Calculations on the (110) surface of ScZrRuFe [F-43m] (4.5 Å film) with PBEsol yield a surface energy of 2.0 J/m2.

Calculations on the tetragonal AuNb3 (110) surface [P4/mmm] (11.9 Å thick layer) with v2-sregTM yield an average DOS within approximately ±0.2 eV of the Fermi level of 0.934 states/eV per atom.

Calculations on the orthorhombic Cu2Sc2Sn (100) surface [Cmmm] (8.3 Å thick layer) with PBEsol yield a theoretical energy band gap of 0.0 eV.

Calculations on the point defect Cl_Se (site 2 of 4) in orthorhombic NbSe8W3 [Pmm2] (1 in every 16 substituted) with PET-MAD-S 1.6 (machine-learned potential) (remark: doubtful: it includes the strain energy of another functional's geometry) yield a substitution energy E_sub of 0.4 eV.

Calculations on the point defect Sc_Sr in cubic Ca3O4Sr [Pm-3m] (1 in every 4 substituted) with r²SCAN (remark: doubtful: the moment doesn't fit the electron count, so bands are partly filled on this k-mesh) yield a theoretical largest spacing between adjacent energy levels near the Fermi level of 3.878 eV and a theoretical HOMO-LUMO gap of 0.000 eV.

With r2SCAN-L, we obtain for orthorhombic AgScSe2 [P2_12_12_1] a theoretical energy band gap of 1.1 eV.

Calculations on the orthorhombic Co2S2Sc7 (010) surface [Imm2] (20.3 Å thick layer) with PBEsol yield an average DOS within approximately ±0.2 eV of the Fermi level of 0.898 states/eV per atom.

Calculations on the monoclinic C3Mg2 (100) surface [C2/m] (9.3 Å thick layer) with HSE06 yield a surface energy of 1.7 J/m2.

Calculations on the rhombohedral Cd4NaP3 (11-20) surface [R-3m] (4.3 Å thick layer) with HSE06 yield an E_vac − E_VBM of 3.9 eV.

Calculations on trigonal Hg2MgTe4Zn [P3m1] with r²SCAN yield a theoretical largest spacing between adjacent energy levels near the Fermi level of 0.531 eV and a theoretical HOMO-LUMO gap of 0.531 eV.

Calculations on the point defect Re_Mn in hexagonal MnSb2Sc3Zr3 [P-62m] (doped with 16.7% rhenium) with PBEsol yield an average DOS within approximately ±0.4 eV of the Fermi level of 1.088 states/eV per atom, a DOS spin polarization near EF of 1.54 %, a net μ_spin per cell of 3.967 Bohr magnetons and a maximum local spin moment of 0.875 Bohr magnetons.

Calculations on the (10-10) surface of La3In2Ge [P-3m1] (9.3 Å film) with vdW-DF3-opt1 yield a vacuum work function of 3.3 eV.

With r²SCAN, we obtain for the point defect Va_Zr^0 (11-fold site) in orthorhombic As4Ti4Zr3 [Immm] (33-atom supercell) an average DOS within approximately ±0.4 eV of the Fermi level of 0.664 states/eV per atom.

With LDA, we obtain for the orthorhombic BaSiSr (100) surface [Pnma] (8.4 Å thick layer) an E_vac − E_VBM of 0.9 eV.

With BEEF-vdW, we obtain for trigonal Hf2N6Nb3Ta [P3m1] an average DOS within approximately ±0.4 eV of the Fermi level of 0.273 states/eV per atom.

With OFR2, we obtain for a neutral Ca-on-Zn antisite in SrCaZn2Si2 [P-3m1] (24-atom cell) an average DOS within approximately ±0.4 eV of the Fermi level of 0.307 states/eV per atom.

With AM05, we obtain for the (10-10) surface of YRh2Sn [P63/mmc] (11.5 Å film) a vacuum work function of 3.5 eV.

With PBEsol, we obtain for orthorhombic Al5NbRu6 [Immm] (remark: without LO-TO splitting) a highest optical phonon frequency at Γ of 357 cm-1.

With r2SCAN+D3(BJ), we obtain for monoclinic In2Se5 [C2/m] a harmonic average of the effective mass of holes over crystal directions of 1.020 m₀.

Calculations on Cs2InBiI6 [R-3] with PBEsol yield a ΔEf of -1.1 eV atom⁻¹.

With r2SCAN+SOC, we obtain for the (10-10) surface of Sc6ZnTe2 [P-62m] (6.7 Å film) an average DOS within approximately ±0.2 eV of the Fermi level of 1.152 states/eV per atom.

With r2SCAN+rVV10, we obtain for the point defect Pb_Ta (next to 4 N and 2 O) in monoclinic NOTa [C2/m] (1 in every 16 substituted) a substitution energy E_sub of 8.6 eV.

With PBEsol, we obtain for the point defect Tl_Sn in orthorhombic CuScSe2SnTe [Cmcm] (1 in every 6 substituted) a substitution energy E_sub of -0.2 eV.

With PET-MAD-S 1.6 (machine-learned potential), we obtain for the tetragonal BiGaHf2Pt2 (110) surface [I-42d] (8.9 Å thick layer) a surface energy of 1.7 J/m2.

Calculations on the point defect Va_Ti^0 (site 2 of 2) in orthorhombic OTi3Zn [Cmcm] (30-atom simulation cell, with respect to the elemental phases) with vdW-DF3-opt2 (remark: doubtful: it includes the strain energy of another functional's geometry) yield an E_f of 2.3 eV.

With LDA, we obtain for the point defect Ga_Cu^0 in tetragonal CuGaPt2 [I4/mmm] (32-atom supercell) an average DOS within approximately ±0.4 eV of the Fermi level of 0.246 states/eV per atom.

Calculations on the point defect Pt_W in 2H-Te2W (1 in every 8 substituted) with HSE06 yield a theoretical HOMO-LUMO gap of 0.000 eV.

With r²SCAN, we obtain for the orthorhombic AgIn2Ni (100) surface [Imm2] (8.8 Å thick layer) a vacuum work function of 4.1 eV.

With PBEsol, we obtain for triclinic O10TaV3 [P1] (remark: doubtful) a me* of 3.15 m₀.

With r²SCAN, we obtain for tetragonal InTi2 [I4/mmm] an a of 3.330 angstrom and a c lattice constant of 9.933 angstrom.

With rev-vdW-DF2, we obtain for orthorhombic HfMoN2 [Pnma] a theoretical energy band gap of 0.0 eV.

Calculations on monoclinic BiFO2Pb [P2_1/m] with PBEsol yield a ΔEf of -1.6 eV atom⁻¹.